Calculated properties

r2SCAN ΔSCF gives an O atom (neighbours Zn at 1.92 Å (which has 3 O), In at 2.07 Å (6 O), In at 2.14 Å (4 O); 2.65 Å from the defect) at an O vacancy with one H 2.2 Å away (charge -1; as H on metal; the missing O was bonded to 2 In and 1 Ga; the metals nearest to the vacant site are In at 1.4 Å, In at 1.9 Å, Ga at 2.9 Å, Zn at 3.0 Å and Ga at 3.1 Å) in a-InGaZnO4 at a low density of 5.53 g/cm³ (remark: not checked against measurements; a learned potential made the glass; it may ionize in a larger cell; metals trap two of the electrons, and in HSE06 such forms are almost never as stable as charge +1; without the cell's charged background, about 0.2 eV higher per unit of positive charge) a core-level O 1s binding-energy shift (relative to its element's mean in the defect-free film) of -1.00 eV.

r2SCAN ΔSCF on HSE06 geometries predicts that an O atom (bonded to 2 Al at 1.80 to 1.81 Å and 1 In at 2.25 Å; 2.3 Å from the defect's centre; 1.1 Å into the amorphous Al2O3 from the interface) at an In dangling bond (backed by two P and one O) (charge +1; 0.6 Å into the InP from the interface) in a stack of Al2O3/In-terminated InP(001) (remark: atoms' shifts narrowly missed their lab check; one small model of the interface; the defect has rebonded away from its first site) has a core-level O 1s binding-energy shift (relative to the same atom without the defect) of 0.59 eV.